Computed values

Formula & Space group & System & Functional & Specific surface energy [J m-2] \\
\hline
Cs₂CaCdF₆ & No. 225 & (100) surface plane & r2SCAN meta-GGA & 0.43 \\